Computed values

* orthorhombic ordered WSi0.75Ge1.25 in Imm2, no. 44: r2SCAN density of states within about 0.4 eV of the Fermi level 0.172 states/eV per atom
* orthorhombic Cu1 Ti1 in Cmmm, no. 65: PBEsol+SOC density of states within about 0.4 eV of the Fermi level 1.084 states/eV per atom